First-principles data

With EAM (force field), we obtain for Co6Fe6NiPt (P4mm) (-1.5% axial strain in the [100] direction) a strain energy E_s of 0.615 meV atom⁻¹ and a σ (uniaxial, tension positive) of -1.140 GPa.